Calculations on Cd_Zr in ordered Hf0.5Zr0.5O2 in #2 (alloy with ordered site occupancies) with DD-RSH-CAM (remark: a further charge may be stable) yield a highest stable charge of 1 e and a lowest stable charge of -2 e.

Calculations on Zn_i in rhombohedral AlLaO3 with r2SCAN with HSE06 band edges (remark: a lower state may be missing) yield a highest stable charge of 2 e and a lowest stable charge of -1 e.

With DD-RSH-CAM, we obtain for Si_i in rock-salt PbSe in #225 (remark: a further charge may be stable; a lower state may be missing; this method missed its lab check) a highest stable charge of 4 e and a lowest stable charge of 0.00 e.

With hybrid DFT (HSE06), we obtain for C_Mg in ordered Mg0.25Zn0.75Se in #215 (alloy with ordered site occupancies) a highest stable charge of 2 e.

With DD-RSH-CAM, we obtain for Ir on Y's site in YAG (Y3Al5O12) in Ia-3d (remark: a charge may not be stable; the carriers may be the host's own) a highest stable charge of 4 e.

Calculations on Re on Al's site in Al8SbAs7 in F-43m (an ordered alloy, on the 16e site with 3 As + 1 Sb neighbours at a mean 2.49 Å) with hybrid DFT (HSE06) (remark: a charge may not be stable) yield a highest stable charge of 2 e.

With r2SCAN+rVV10 with HSE06 band edges, we obtain for Ag_i in alpha-As2Te3 (remark: a lower state may be missing; a further charge may be stable; this method missed its lab check) a highest stable charge of 1 e and a lowest stable charge of 0.00 e.

Calculations on Ti_In in ordered In0.25Al0.75As in #215 (alloy with ordered site occupancies) with DD-RSH-CAM (remark: this method missed its lab check) yield a highest stable charge of 1 e and a lowest stable charge of -1 e.

Calculations on O_i in ordered GeSe0.25S0.75 in #2 (alloy with ordered site occupancies) with DD-RSH-CAM (remark: a further charge may be stable; a lower state may be missing; this method missed its lab check) yield a highest stable charge of 0.00 e and a lowest stable charge of -2 e.

Calculations on interstitial Pd in Zn4SeS3 in P-43m (an ordered alloy) with DD-RSH-CAM (remark: a lower state may be missing; this method missed its lab check) yield a highest stable charge of 2 e and a lowest stable charge of 0.00 e.

Calculations on La on C's site in Si2CN4 in Aea2 with r2SCAN with HSE06 band edges (remark: a further charge may be stable; this method missed its lab check) yield a highest stable charge of 3 e.

Calculations on Ru_i in ordered AlSb0.5As0.5 in #115 (alloy with ordered site occupancies) with hybrid DFT (HSE06) (remark: a lower state may be missing; a charge may not be stable; this method missed its lab check) yield a highest stable charge of 2 e.

Calculations on Ba_Ga in luzonite Ga0.75Al0.25As (alloy with ordered site occupancies) with r2SCAN with HSE06 band edges (remark: this method missed its lab check) yield a highest stable charge of 1 e and a lowest stable charge of -1 e.

With DD-RSH-CAM, we obtain for H_i in ordered Ga0.875Al0.125As in #216 (alloy with ordered site occupancies) (remark: a lower state may be missing; this method missed its lab check) a highest stable charge of 1 e and a lowest stable charge of -1 e.